Calculated properties

crystal; space group; method; remark; heat of formation [eV per atom]
LaZnSi; P6₃/mmc, No. 194; TM; -; -0.7
Cu₂C₄N₂H₄IBr; P1, No. 1; PBEsol+D3; -; -0.1
TaNb₃Au; Cmmm, No. 65; PET-OMat-S (machine-learned potential); -; -0.1
ordered Ba₀.₇₅Sr₀.₂₅O₂; Immm, No. 71; r2SCAN+D3(BJ); doubtful: it includes the strain energy of another functional's geometry; -2.1